gas-phase dissociative electron attachment e⁻ + SiCl(OEt) → Si(OEt)⁻ + Cl by r²SCAN-D4//ωB97X-D3(BJ) (remark: not checked against measurements) => reaction threshold energy from thermochemistry at 0 K 4.01 eV
gas-phase ion-pair formation e⁻ + RuCp → Ru⁺ + Cp⁻ + e⁻ by CCSD(T)//ωB97X-D3(BJ) (remark: not checked against measurements; some of this molecule's thresholds have a large triples correction; an atom's spin-orbit lowering may be too small) => reaction threshold energy from thermochemistry at 0 K 8.81 eV
reaction SiH2(OH)2(g) + e⁻ → SiH2(OH)(g) + OH⁺(g) + 2e⁻ by CCSD(T)//ωB97X-D3(BJ) (remark: not checked against measurements) => reaction threshold energy from thermochemistry at 0 K 18.56 eV
the gas-phase dissociative electron attachment e⁻ + IrH(CO)3 → Ir(CO)3⁻ + H by ωB97M-V//ωB97X-D3(BJ) (remark: not checked against measurements) => reaction threshold energy from thermochemistry at 0 K 0.98 eV
gas-phase EI fragmentation pathway AsF2Br + e⁻ → AsF2 + Br⁺ + 2e⁻ by CCSD(T)//ωB97X-D3(BJ) (remark: not checked against measurements) => reaction threshold energy from thermochemistry at 0 K 14.50 eV
gas-phase dissociative electron attachment e⁻ + Si(vinyl)Cl2 → Si(vinyl)Cl⁻ + Cl by CCSD(T)//ωB97X-D3(BJ) (remark: not checked against measurements) => reaction threshold energy from thermochemistry at 0 K 2.07 eV
gas-phase dissociative electron attachment e⁻ + GeCpCl3 → GeCpCl2 + Cl⁻ by PBE0-D3(BJ)//ωB97X-D3(BJ) (remark: not checked against measurements) => reaction threshold energy from thermochemistry at 0 K 0.34 eV
CFBr⁺ + F + 2e⁻ channel in electron ionization of gaseous CF2Br by PBE0-D3(BJ)//ωB97X-D3(BJ) (remark: not checked against measurements) => reaction threshold energy from thermochemistry at 0 K 13.85 eV
I⁻ formation from gaseous ZnBrI by electron-induced ion-pair dissociation, leaving ZnBr⁺ by r²SCAN-D4//ωB97X-D3(BJ) (remark: not checked against measurements) => reaction threshold energy from thermochemistry at 0 K 9.09 eV
gas-phase electron-impact dissociative ionization Ag(allyl) + e⁻ → Ag⁺ + allyl + 2e⁻ by r²SCAN-D4//ωB97X-D3(BJ) (remark: not checked against measurements) => reaction threshold energy from thermochemistry at 0 K 8.95 eV
the gas-phase dissociative electron attachment e⁻ + AlF3 → AlF2⁻ + F by PBE0-D3(BJ)//ωB97X-D3(BJ) (remark: not checked against measurements) => reaction threshold energy from thermochemistry at 0 K 4.46 eV
gas-phase dissociative electron attachment e⁻ + SnH3(NHtBu) → SnH3⁻ + NHtBu by r²SCAN-D4//ωB97X-D3(BJ) (remark: not checked against measurements) => reaction threshold energy from thermochemistry at 0 K 0.77 eV